DFT results

Within r2SCAN+SOC, a neutral vacancy on the mercury sublattice (site 1 of 3) in Cd1 Hg6 S8 Zn1 (P-42m) (32-site supercell, all Δμ = 0 relative to the elemental phases) (remark: doubtful: it includes the strain energy of another functional's geometry) is found to have a defect formation enthalpy ΔH<sub>f</sub> of 2.77 eV.

Within r2SCAN+rVV10, a neutral vacancy on the tantalum sublattice in Fe4 Ta1 Zn1 (F-43m) (24-site supercell, all Δμ = 0 relative to the elemental phases) is found to have a defect formation enthalpy ΔH<sub>f</sub> of 3.74 eV.

A neutral vacancy on the tellurium sublattice in Cr1 Ni3 Te4 (P-43m) (32-site supercell, all Δμ = 0 relative to the elemental phases) was studied in DFT-PBEsol, where its defect formation enthalpy ΔH<sub>f</sub> equals 3.03 eV.

A neutral Au vacancy in Ba2PdAuAl4 (Amm2) (32-atom cell, from the pure elements) was studied in DFT (r2SCAN), where its defect formation enthalpy ΔH<sub>f</sub> equals 2.61 eV.

Within r2SCAN+D3(BJ), a neutral Sc vacancy (next to 3 Se and 3 Te) in ScSbSe2Te (P1) (40-atom cell, from the pure elements) is found to have a defect formation enthalpy ΔH<sub>f</sub> of 5.48 eV.

Within r2SCAN+SOC, a neutral vacancy on the carbon sublattice (site 1 of 4) in C4 Mo1 Si3 (P1) (32-site supercell, all Δμ = 0 relative to the elemental phases) (remark: doubtful: it includes the strain energy of another functional's geometry) is found to have a defect formation enthalpy ΔH<sub>f</sub> of 3.15 eV.

Within PET-OMat-S (machine-learned potential), a neutral Te-on-S antisite (next to 1 Nb and 2 Re) in NbReS2Te2 (Imm2) (36-atom cell, from the pure elements) is found to have a defect formation enthalpy ΔH<sub>f</sub> of 1.03 eV.

A neutral vacancy on the tellurium sublattice in B2 barium monotelluride (32-atom host supercell, Ba-rich regime) was studied in DFT-PBEsol, where its defect formation enthalpy ΔH<sub>f</sub> equals -0.16 eV.

Within r2SCAN+SOC, a neutral bismuth antisite on the tellurium site in Bi2 La3 Te1 (P-3m1) (24-site supercell, all Δμ = 0 relative to the elemental phases) (remark: doubtful: it includes the strain energy of another functional's geometry) is found to have a defect formation enthalpy ΔH<sub>f</sub> of 1.02 eV.

A neutral vacancy on the gold sublattice (8-fold site) in Au3 Ca4 Rh1 (R-3m) (32-site supercell, all Δμ = 0 relative to the elemental phases) was studied in r2SCAN+SOC (remark: doubtful), where its defect formation enthalpy ΔH<sub>f</sub> equals 1.18 eV.

A neutral vacancy on the yttrium sublattice in Al2 In1 N4 Y1 (I-4) (40-site supercell, all Δμ = 0 relative to the elemental phases) was studied in TM (remark: doubtful: it includes the strain energy of another functional's geometry), where its defect formation enthalpy ΔH<sub>f</sub> equals 8.21 eV.

A neutral vacancy on the palladium sublattice in As1 Pd1 Y1 (P31m) (27-site supercell, all Δμ = 0 relative to the elemental phases) was studied in DFT-PBEsol, where its defect formation enthalpy ΔH<sub>f</sub> equals 1.30 eV.

A neutral selenium antisite on the tellurium site (site 5 of 6) in Bi1 Sb5 Se3 Te6 (P3m1) (45-site supercell, all Δμ = 0 relative to the elemental phases) was studied in MACE-MPA-0+D3(BJ) (machine-learned potential), where its defect formation enthalpy ΔH<sub>f</sub> equals -0.14 eV.

Within PET-OMat-S (machine-learned potential), a neutral silicon antisite on the tin site in Si3 Sn1 (Cm) (40-atom host supercell, Sn-rich regime) is found to have a defect formation enthalpy ΔH<sub>f</sub> of -0.65 eV.

Within rVV10, a neutral Se vacancy (next to 3 Mo) in NbMo3S4Se4 (P-6m2) (36-atom cell, from the pure elements) is found to have a defect formation enthalpy ΔH<sub>f</sub> of 2.73 eV.

Within DFT (r2SCAN), neutral interstitial lithium in double perovskite Ba<sub>2</sub>MoNiO<sub>6</sub> (Fm-3m) (40-site supercell, all Δμ = 0 relative to the elemental phases) (remark: not the ground state) is found to have a defect formation enthalpy ΔH<sub>f</sub> of 1.02 eV.